Simulation summary

At the PBEsol ΔSCF on r2SCAN+rVV10 geometries level, a surface Si atom (bonded to 3 Si, and to Mo of the adsorbate; 0.1 Å below the adsorbate-free surface's top heavy atom) beside the adsorbed product of the step Si-H* + MoO2Cl2 → Si-MoO2Cl* + HCl on Si(100)-(2×1), with one H on each dimer atom (coverage 0.85 per nm²) (remark: its lab check passed, but had no case like this; the product may have lower forms) shows a binding energy Eb of the silicon 2p3/2 level with respect to the vacuum level of the surface without adsorbates (calibrated to one measured line) of 104.06 eV and a Si 2p3/2 relative binding energy (substrate line set to zero) of 0.07 eV.